DFT results

B3LYP-D4/C-PCM with 12 explicit outer waters predicts that aqueous [Ru(C3H4N2)(H2O)5]²⁺ (octahedral, singlet, ligand bound by 1 ring N, protonated at ring N; ligand, in any protonation state: pyrazole) has a mean length of the bonds between Ru and the ligand's endocyclic N of 2.028 angstrom, a mean Ru–O(H2O) bond length of 2.162 angstrom, a total number of HBs donated to the outer solvating waters of 11 and a no. of H-bonds accepted from outer H₂O of 5.
B3LYP-D4/C-PCM with 12 explicit outer waters gives [Ru(C₃H₄N₂)(H₂O)₅]³⁺ dissolved in water (octahedral, doublet, ligand bound by 1 ring N, protonated at ring N; ligand, in any protonation state: imidazole) a mean length of the bonds between Ru and the ligand's endocyclic N of 2.014 angstrom, a mean Ru–O(H2O) bond length of 2.073 angstrom, a total number of HBs donated to the outer solvating waters of 10 and a no. of H-bonds accepted from outer H₂O of 1.
B3LYP-D4/C-PCM with 12 explicit outer waters predicts that [Ru(C₁₀H₈N₂)(H₂O)₄]³⁺ dissolved in water (octahedral, doublet, ligand bound by 2 ring N; ligand, in any protonation state: 2,2′-bipyridine) has a mean length of the bonds between Ru and the ligand's endocyclic N of 2.031 angstrom, a mean Ru–O(H2O) bond length of 2.074 angstrom, a total number of HBs donated to the outer solvating waters of 8 and a no. of H-bonds accepted from outer H₂O of 1.